C15 Co2Ti in No. 227, K dopant on a Ti site, 1/8 substitution / r²SCAN / lattice constant a 6.660 Å / mean distance from the doped site to its 16 nearest neighbours 2.923 Å / change in volume per atom 3.778 %
GeHfO3 in No. 160 / HSE06 / calculated smallest direct gap 4.798 eV / hole mass (harmonic mean over directions) 1.518 m_e
Si2CGe in No. 26 / HSE06 / density of states within about 0.4 eV of the Fermi level 0.042 states/eV per atom
ZnSr3Hg4O8 in No. 166 / r²SCAN+D3(BJ) / volume 18 Å³/atom
Mg2GeSiN4 in No. 82 / HSE06 / calculated band gap 4.8 eV
SnSi7 in No. 25, P dopant on a Si site (site 4 of 7), 1/28 substitution / r²SCAN (remark: doubtful) / substitution energy 0.4 eV
LaIr2Al2 in P4/nmm / GGA-PBEsol (remark: without LO-TO splitting) / highest zone-center phonon frequency 380 cm-1
B2 RhGa in Pm-3m, (110) surface, 10.6 Å film / WC (remark: doubtful: it includes the strain energy of another functional's geometry) / surface energy 1.4 J/m2
AuRbSeS2 in No. 15 / sX-LDA / calculated smallest direct gap 2.206 eV
Sc4AlN3 in P63/mmc, Ga substituting for Al, 16.7% Ga / r²SCAN / lattice constant a 3.195 Å / lattice constant c 24.82 Å / mean distance from the doped site to its 12 nearest neighbours 3.107 Å / change in volume per atom -0.187 %
VZrI6 in No. 162, neutral I-site vacancy, 24 atoms per supercell, pure elements as reference / r²SCAN (remark: not the ground state; doubtful: it includes the strain energy of another functional's geometry) / formation energy 2.4 eV
Nb3TaGa4O16 in No. 5 / HSE06 / mean distance from Ta to its 6 nearest neighbours 1.994 Å / mean distance from Nb to its 6 nearest neighbours 1.993 Å
Ga2In4Se5S in No. 156, neutral S-on-Se antisite defect (site 2 of 5), 36 atoms/cell / r²SCAN+D3(BJ) / mean outward shift of the defect site's first shell of neighbours -0.042 Å / largest shift of a host atom 0.043 Å
Sn3IrMn2Sc3 in No. 38 / PET-OMat-S (machine-learned potential) / shear modulus (Hill average) 42.54 GPa / Young's modulus (Hill average) 108.8 GPa / highest zone-centre vibration of the computed cell 234.2 cm⁻¹ / Poisson's ratio (Hill average) 0.279 / longitudinal speed of sound in a polycrystal 4.353 km/s / transverse speed of sound in a polycrystal 2.410 km/s
IrLaO4 in No. 14 / BLYP / calculated band gap 0.0 eV
SnGeTe3(010) surface in No. 46, 18.9-Å-thick slab / MS-PBEl / calculated band gap 0.0 eV